Formula & Symmetry & System & Method & Remark & Result & measured \\
\hline
BaCa$_{2}$PbS & P4/mmm & - & MACE-MPA-0 (machine-learned potential) & - & lowest ω$_{opt}$(Γ) (< 0 if imaginary) -62.49 cm-1 & - \\
Zr$_{6}$Au$_{2}$Cu & C2/m & applied [010]–[100] shear of +3.6% & EAM (force field) & doubtful: it relaxed to a cell whose proportions differ from the given one's by over 8% & strain-induced change in total energy 0.831 meV/atom; shear stress 0.350 GPa & - \\
Cs2Rb2Cl3Br & P4mm & +1.6% biaxial strain in the (100) plane & B3LYP & - & calculated minimum direct band gap 6.061 eV & - \\
ordered CdS$_{0.75}$Se$_{0.25}$ & P3m1 & - & B3LYP & - & calculated minimum direct band gap 1.988 eV & - \\
ordered Ga$_{0.5}$Al$_{0.5}$Sb & P$\bar{4}$m2 & - & GGA-PBE & doubtful & electron effective mass 0.03 m_0 & - \\
Ca$_{2}$ZnO$_{3}$ & Immm & biaxially strained by +2.4% in the (001) plane & rigid-ion Morse (force field) & - & volume 12.6 A^3/atom & - \\
La$_{2}$ScAlO$_{6}$ & I4/m & biaxially strained by +3% in the (001) plane & PW91 & - & electron effective mass 0.86 m_0 & - \\
Heusler MnNi$_{2}$Si & - & - & GGA-PBEsol & - & spin polarization ratio near the Fermi energy -26.89 %; highest spin magnetic moment among all atomic sites 3.206 μB & - \\
Pt$_{3}$NiSe$_{4}$ & R3m & - & GGA-PBE & - & calculated band gap E$_{g}$ 0.00 eV & - \\
ordered Ge$_{0.5}$Si$_{0.5}$O$_{2}$ & C2 & - & GGA-PBEsol & - & lowest ω$_{opt}$(Γ) (< 0 if imaginary) 35.85 cm-1 & - \\
CoZn$_{3}$Fe$_{8}$O$_{16}$ & P$\bar{4}$m2 & - & PBE+U & - & highest spin magnetic moment among all atomic sites 4.310 μB & - \\
AgTaO3 & R-3c & - & MACE-MPA-0 (machine-learned potential) & - & formation enthalpy -2.15 eV atom⁻¹ & - \\
ordered Mg$_{0.4}$Zn$_{0.6}$O & C2/m & - & GGA-PBE & doubtful & harmonic mean of the directional hole effective masses 1.091 m_0 & - \\
Ga$_{3}$Al$_{2}$P$_{3}$Bi$_{2}$ & R3m & - & MACE-MPA-0 (machine-learned potential) & - & formation enthalpy -0.16 eV atom⁻¹ & - \\
In$_{2}$GeSiO$_{7}$ & Cm & - & HSE & - & calculated band gap E$_{g}$ 4.23 eV & - \\
Ti3Co3Ge2Si & P-62m & -0.5% biaxial strain in the (0001) plane & GGA-PBE & - & net magnetization 0.06 μ_B/atom & - \\
SnC & I-4m2 & - & GGA-PBE & doubtful & average DOS within approximately ±0.2 eV of the Fermi level 0.172 states/eV per atom & - \\
ordered Al$_{0.5}$In$_{0.5}$N & Cm & biaxially strained by +0.75% in the (001) plane & HSE & - & calculated minimum direct band gap 2.334 eV & Al0.5In0.5N (alloy, wurtzite, P63mc): optical gap = 2.56 eV (film, sputtered on sapphire, degenerate n-type 10^20-10^21 cm-3, Burstein-Moss shifted) \\
Bi$_{2}$Sc$_{2}$SeS$_{3}$Te$_{2}$ & - & two-dimensional structure & GGA-PBEsol & doubtful & ionization energy 5.96 eV & - \\
RuIn3 & P42/mnm & -1.5% uniaxial strain along [110] & GGA-PBE & - & average transverse strain 0.456 % & - \\
InAuPdSn & F$\bar{4}$3m & - & r²SCAN+rVV10 & - & volume 19.8 A^3/atom & - \\
In$_{4}$Ga$_{2}$Sb$_{3}$As$_{3}$ & Cm & - & DFT-LDA & - & volume 28.6 A^3/atom & - \\
CsPbIClBr & Pmmm & - & GGA-PBEsol & - & electron effective mass 0.16 m_0 & - \\
OsSi & Pm$\bar{3}$m & applied [110]–[001] shear of +3% & r²SCAN & doubtful & average DOS within approximately ±0.2 eV of the Fermi level 0.133 states/eV per atom & - \\